[GGA-PBEsol] AlN:Si with compensating cation vacancies, layered hexagonal with the layers fixed flat, cation-site fractions 6.25% Si and 2.08% vacant, relaxed lattice parameters and positions (zero stress), one Al44Si3N48 SQS, no configurational averaging (remark: not checked against measurements): energy relative to the wurtzite-type (B4) structure = 182.4 meV per formula unit
[r²SCAN] amorphous In-Zn oxide (In:Zn = 1:1), O atom (bonded to 4 In; 3.59 Å from the defect) at interstitial H (charge +1; as a hydroxyl; nearest metals In at 2.6 Å, In at 2.6 Å, In at 2.7 Å, In at 2.8 Å and In at 2.8 Å) (remark: not checked against measurements; a learned potential made the glass; includes a lasting rearrangement of the glass; without the cell's charged background, about 0.2 eV higher per unit of positive charge; with the core hole its sign may differ): O 1s binding energy shift in the initial-state approximation, relative to the O mean in the pristine film = -0.02 eV, change in the atom's initial-state O 1s binding energy on introducing the defect = 0.14 eV
[B2GP-PLYP-D3(BJ)//ωB97X-D3(BJ)] gas-phase dissociative ionization e⁻ + GaMe3(SMe2) → GaMe2(SMe2) + CH3⁺ + 2 e⁻ (remark: not checked against measurements): reaction threshold energy from thermochemistry at 0 K = 13.01 eV
[LAK with a full core hole on r2SCAN geometries] a-In–Ga–Zn–O with cation ratio In:Ga:Zn = 4:2:3, O atom (neighbours Zn at 1.89 Å (which has 4 O), Zn at 1.96 Å (4 O), In at 2.05 Å (4 O), In at 2.62 Å (6 O); 1.84 Å from the defect) at an O vacancy (charge +2; the missing O was bonded to 2 In, 1 Ga and 1 Zn; nearest metals Zn at 2.0 Å, In at 2.2 Å, Ga at 2.3 Å, In at 2.6 Å and Zn at 3.1 Å) (remark: such values missed their lab check; a learned potential made the glass): shift in the O K-edge absorption threshold with respect to the same atom without the defect = -0.24 eV, O K-edge XAS centroid shift vs. the same atom in the defect-free structure = -0.54 eV